Computed values

With transition-state theory on r2SCAN+rVV10, we obtain for the reaction [C6H6N]* + MoCl5 → Cl* + [C6H6N]MoCl4 at a full inhibitor layer of aniline (bound by aniline + OH* → C6H6N* + H2O; 4.2 per nm²) on Cu2O(100) with 5.6 bridging OH/nm² (model of native copper oxide) (1.43 nm² cell, gas at 10 Pa) (remark: not checked against measurements; a surface atom is drawn up, over an unknown barrier; from a constrained structure, not a true saddle; its electronic state is in doubt; with estimated vibrations) a decadic logarithm of the reaction probability per incident molecule at 400 °C of -11.4.
Calculations on the reaction NbF5(g) + SiH4(g) → Nb(SiH3)F4(g) + HF(g) with transition-state theory with Eckart tunneling on ωB97M-V//ωB97X-D3(BJ) (remark: not checked against measurements) yield a log₁₀ reaction probability per collision (100 °C, high-pressure limit) of -28.7, a log₁₀ reaction probability per collision (200 °C, high-pressure limit) of -23.4, a log₁₀ reaction probability per collision (300 °C, high-pressure limit) of -19.9 and a log₁₀ reaction probability per collision (400 °C, high-pressure limit) of -17.4.
With transition-state theory on HSE06-D3(BJ)//r2SCAN+rVV10, we obtain for the reaction [C4H9O3P]H* + MoCl5 → [C4H9O3P]MoCl4* + HCl at a full inhibitor layer of butylphosphonic acid (bound by BuPO3H2 + OH* → PC4H10O3* + H2O; 1.4 per nm²) on native oxide of tungsten, modeled as amorphous WO3 with 4.1 OH per nm² (1.46 nm² cell, gas at 10 Pa) (remark: not checked against measurements; no saddle was found; one patch of a glass that a learned potential made; the products lie above the transition state; with estimated vibrations) a decadic logarithm of the reaction probability per incident molecule at 400 °C of -2.2.
With transition-state theory on rev-vdW-DF2//r2SCAN+rVV10, we obtain for the reaction HfCp(NMe2)3 → C11H22HfN3* + H* (by C-H scission; HfCp(NMe2)3 = (cyclopentadienyl)tris(dimethylamido)hafnium) at a full inhibitor layer of ethanol (bound by EtOH → C2H5O* + ½ H2; 6.7 per nm²), less one molecule per cell, on clean tungsten (110) surface (1.48 nm² cell, gas at 10 Pa) (remark: not checked against measurements; the inhibitors move aside, over an unknown barrier; the reference layer relaxed to a lower form; with estimated vibrations) a decadic logarithm of the reaction probability per incident molecule at 250 °C of -27.4.
Calculations on the reaction Zn(CH3)2(g) + Si2H6(g) → Zn(SiH3)(CH3)(g) + SiH3CH3(g) with transition-state theory with Eckart tunneling on ωB97M-V//ωB97X-D3(BJ) (remark: not checked against measurements) yield a log₁₀ reaction probability per collision (100 °C, high-pressure limit) of -26.3, a log₁₀ reaction probability per collision (200 °C, high-pressure limit) of -21.7, a log₁₀ reaction probability per collision (300 °C, high-pressure limit) of -18.7 and a log₁₀ reaction probability per collision (400 °C, high-pressure limit) of -16.6.
With transition-state theory with Eckart tunneling on ωB97M-V//ωB97X-D3(BJ), we obtain for the gas-phase addition of NH3 to MoO2Cl2 to form Mo(NH2O)(OH)Cl2 (remark: not checked against measurements; spin-contaminated; part of the path wasn't followed, so the barrier may be higher; needs a change of spin, so may be far slower; may be far slower at low pressure) a log₁₀ reaction probability per collision (100 °C, singlet surface, high-pressure limit) of -45.5, a log₁₀ reaction probability per collision (200 °C, singlet surface, high-pressure limit) of -36.9, a log₁₀ reaction probability per collision (300 °C, singlet surface, high-pressure limit) of -31.3 and a log₁₀ reaction probability per collision (400 °C, singlet surface, high-pressure limit) of -27.3.
Calculations on the reaction [C2H3O2]* + Mo(C6H6)2 → [C2H3O2]Mo(C6H6)* + C6H6 at a full inhibitor layer of acetic acid (bound by AcOH → C2H3O2* + ½ H2; 5.6 per nm²) on clean (100)-oriented TiN surface (1.78 nm² cell, gas at 10 Pa) with transition-state theory on optB88-vdW//r2SCAN+rVV10 (remark: not checked against measurements; a structure isn't fully relaxed; from a constrained structure, not a true saddle; with estimated vibrations) yield a decadic logarithm of the reaction probability per incident molecule at 250 °C of -32.7.
Calculations on the gas-phase addition of H2O to RuOF4 to form Ru(OH)2F4 with transition-state theory with Eckart tunneling on ωB97M-V//ωB97X-D3(BJ) (remark: not checked against measurements; spin-contaminated; needs a change of spin, so may be far slower; may be far slower at low pressure) yield a log_10 P_rxn per collision (triplet PES, T = 100 °C, high-pressure limit) of -18.8, a log_10 P_rxn per collision (triplet PES, T = 200 °C, high-pressure limit) of -15.6, a log_10 P_rxn per collision (triplet PES, T = 300 °C, high-pressure limit) of -13.4 and a log_10 P_rxn per collision (triplet PES, T = 400 °C, high-pressure limit) of -11.8.
With transition-state theory with Eckart tunneling on ωB97M-V//ωB97X-D3(BJ), we obtain for the gas-phase reaction CH3CH2SH + cyclo[OSiH2OSiH2OSiH2] → CH3CH2SSiH2OSiH2OSiH2OH (second reactant: a molecular model of a siloxane ring of three Si; surface modeled: silica) (remark: not checked against measurements) a log₁₀ reaction probability per collision (100 °C, high-pressure limit) of -24.3, a log₁₀ reaction probability per collision (200 °C, high-pressure limit) of -20.4, a log₁₀ reaction probability per collision (300 °C, high-pressure limit) of -17.8 and a log₁₀ reaction probability per collision (400 °C, high-pressure limit) of -15.9.
With transition-state theory with Eckart tunneling on ωB97M-V//ωB97X-D3(BJ), we obtain for the gas-phase reaction CoCp(CO) + Si(OH)(NH2)3 → CoH(OSi(NH2)3)Cp(CO) (second reactant: a molecular model of a silanol on nitride; surface modeled: silicon nitride) (remark: not checked against measurements; needs a change of spin, so may be far slower) a log₁₀ reaction probability per collision (100 °C, singlet surface, high-pressure limit) of -20.8, a log₁₀ reaction probability per collision (200 °C, singlet surface, high-pressure limit) of -18.0, a log₁₀ reaction probability per collision (300 °C, singlet surface, high-pressure limit) of -16.2 and a log₁₀ reaction probability per collision (400 °C, singlet surface, high-pressure limit) of -14.9.
Calculations on the reaction Mo(PhEt)2 → C16H19Mo* + H* (by C-H scission; Mo(PhEt)2 = bis(ethylbenzene)molybdenum) on clean ruthenium (0001) surface (1.01 nm² cell, gas at 10 Pa) with transition-state theory on r2SCAN+rVV10 (remark: this method missed its lab check on sticking probabilities; a structure isn't fully relaxed; crowded by its periodic images) yield a decadic logarithm of the reaction probability per incident molecule at 250 °C of 0.0.
Calculations on the reaction O-H* + Mo(NtBu)2(NMe2)2 → O-Mo(NtBu)2(NMe2)* + HNMe2 (Mo(NtBu)2(NMe2)2 = bis(tert-butylimido)bis(dimethylamido)molybdenum) on hydroxylated monoclinic ZrO2(-111), with 4.5 bridging OH per nm² (1.33 nm² cell, gas at 10 Pa) with transition-state theory on ωB97M-V//r2SCAN+rVV10 (remark: r2SCAN+rVV10 missed its lab check on sticking probabilities; a lower path may exist) yield a decadic logarithm of the reaction probability per incident molecule at 250 °C of 0.0.
With transition-state theory with Eckart tunneling on ωB97M-V//ωB97X-D3(BJ), we obtain for the gas-phase reaction Si(OCH3)3(CH2CH2CH3) + cyclo[CH2SiH2CH2SiH2] → Si(OCH3)2(CH2CH2CH3)(CH2SiH2CH2SiH2OCH3) (second reactant: a molecular model of a carbosilane ring of two Si; surface modeled: a low-k organosilicate) (remark: not checked against measurements) a log₁₀ reaction probability per collision (100 °C, high-pressure limit) of -28.3, a log₁₀ reaction probability per collision (200 °C, high-pressure limit) of -23.9, a log₁₀ reaction probability per collision (300 °C, high-pressure limit) of -21.0 and a log₁₀ reaction probability per collision (400 °C, high-pressure limit) of -18.9.
Calculations on the gas-phase reaction CoCp(CO)2 + SiCl(OSiH3)3 → CoCl(CO)2 + Si(OSiH3)3(cyclo[CHCHCHCHCH]) (second reactant: a molecular model of a chloride; surface modeled: silica) with transition-state theory with Eckart tunneling on ωB97M-V//ωB97X-D3(BJ) (remark: not checked against measurements; needs a change of spin, so may be far slower) yield a log_10 P_rxn per collision (triplet PES, T = 100 °C, high-pressure limit) of -24.9, a log_10 P_rxn per collision (triplet PES, T = 200 °C, high-pressure limit) of -21.1, a log_10 P_rxn per collision (triplet PES, T = 300 °C, high-pressure limit) of -18.6 and a log_10 P_rxn per collision (triplet PES, T = 400 °C, high-pressure limit) of -16.8.
With transition-state theory with Eckart tunneling on ωB97M-V//ωB97X-D3(BJ), we obtain for the gas-phase abstraction Ni(acac)2 + H → Ni(CH3C(O)CHC(CH2)O)(acac) + H2 (acac: acetylacetonate) (remark: not checked against measurements; a ground state's spin is unsure) a log₁₀ reaction probability per collision (100 °C, high-pressure limit) of -6.3, a log₁₀ reaction probability per collision (200 °C, high-pressure limit) of -5.5, a log₁₀ reaction probability per collision (300 °C, high-pressure limit) of -5.0 and a log₁₀ reaction probability per collision (400 °C, high-pressure limit) of -4.6.
Calculations on the reaction N-H* + Hf(NMe2)4 → N-Hf(NMe2)3* + HNMe2 (Hf(NMe2)4 = tetrakis(dimethylamido)hafnium) on amorphous Si3N4 with 4.3 NH2 and 4.3 NH per nm² (1.16 nm² cell, gas at 10 Pa) with transition-state theory on optB88-vdW//r2SCAN+rVV10 (remark: r2SCAN+rVV10 missed its lab check on sticking probabilities; crowded by its periodic images; its edge-sharing tetrahedra may be unusually reactive; one patch of a glass that a learned potential made; the slab has a lower form) yield a decadic logarithm of the reaction probability per incident molecule at 250 °C of -1.9.